DFT results

* NaCl-type CdSe, (110) facet, 6.0 Å slab: r2SCAN surface formation energy 0.72 J/m²
* HfO8Zr3 (I-42m, #121), neutral point defect Zr_i, 24-atom host supercell: HSE06@PBE calculated widest band gap in the vicinity of the Fermi level 3.497 eV, calculated energy of the lowest unoccupied state relative to the highest occupied state 1.162 eV
* Ge4S2SeTe (Pm, #6): LDA ΔHf -0.22 eV per atom
* Pb5Se6Sn (C2/m, #12), (010) facet, 12.9 Å slab: MS2 ionization potential 4.35 eV
* GeO8SiSn2 (Immm, #71): rSCAN (remark: doubtful: it includes the strain energy of another functional's geometry) ΔHf -2.06 eV per atom
* C2TiZr (P4/mmm, #123), (110) facet, 11.4 Å slab: PW91 calculated VBM–CBM gap 0.00 eV
* Ge2In2O7 (Fd-3m, #227), neutral point defect V_In, 44-atom host supercell: r²SCAN+rVV10 (remark: doubtful) net spin magnetization integrated over the cell 3.002 μB, largest local spin magnetic moment μ_spin 0.285 μB
* C15 Cr2Nb (Fd-3m, #227), neutral point defect V_Nb, Cr-rich case, periodic cell with 24 atoms: PBE energy of formation 4.01 eV